First-principles data

Task: estimate the ωB97X-V result for the transition state for the gas-phase ligand-exchange reaction RuCl₄ + Si₂H₆ → RuHCl₃ + SiH₃SiH₂Cl (singlet pathway).
Answer: bond-breaking Ru···Cl distance 2.25 Å, Ru-Cl Mayer bond order (breaking bond) 0.82, bond-breaking Si···H distance 1.73 Å, Si-H Mayer bond order (breaking bond) 0.34, Ru-H distance (forming bond) 1.65 Å and Mayer bond order (MBO) of the Ru–H bond being formed 0.52

Q: What does ωB97X-D3(BJ) give for the gas-phase complex formed between RuCl₄ and CH₃CH(CH₃)OH before protolysis releases HCl and leaves Ru(CH₃CH(CH₃)O)Cl₃ (total electron spin 0)?
A: The Ru–Cl separation for the bond that undergoes scission in the reaction is 2.18 Å, the Mayer bond order of the reaction's scissile Ru–Cl bond is 1.03, the H–O separation for the bond that undergoes scission in the reaction is 0.97 Å, the Mayer bond order of the reaction's scissile H–O bond is 0.94, the Ru–O distance (bond formed in the reaction) is 2.19 Å and the ruthenium-oxygen bond order from Mayer analysis for the bond that the reaction forms is 0.28.